{"formula": "cerium-doped ZrO2 in the polar Pca2_1 phase, Ce on 6.25% of cation sites", "case": "(001) film, in-plane biaxial strain +3%, a single quasi-random Zr30Ce2O64 configuration, best (lowest) unconstrained path found for reversing P in 32 f.u.", "xc": "GGA-PBEsol", "remark": "not checked against measurements; the path passes a structure below both polar states; its saddle is one of uniform reversal", "energy barrier for polarization reversal [meV per formula unit]": 5.0}
{"formula": "wurtzite ZnS doped with 16.7% Mg on the cation sites", "case": "zero stress, single Zn40Mg8S48 SQS, homogeneous polarization switching via the nonpolar h-BN-like phase", "xc": "DFT-LDA", "remark": "not checked against measurements", "energy barrier for polarization reversal [meV per formula unit]": 303.0, "energy difference between the reversed and initial states at fixed dopant positions [meV per formula unit]": 0.1}
{"formula": "Na and Ga co-doped wurtzite ZnO (8.33% and 8.33% of cation sites, respectively)", "case": "zero stress, one Zn40Na4Ga4O48 SQS supercell, best unconstrained minimum-energy path found for switching 48 f.u.", "xc": "r²SCAN", "remark": "not checked against measurements", "energy barrier for polarization reversal [meV per formula unit]": 49.3}
{"formula": "tin-doped ZrO2 in the polar Pca2_1 phase, Sn on 6.25% of cation sites", "case": "(001) film with εxx = εyy = -2% in the film plane, one Zr30Sn2O64 SQS supercell, homogeneous reversal, former spacer layers carrying the polarization afterwards and former polar layers acting as spacers", "xc": "HSE06 on r2SCAN+rVV10 geometries", "remark": "not checked against measurements", "energy barrier for polarization reversal [meV per formula unit]": 41.4}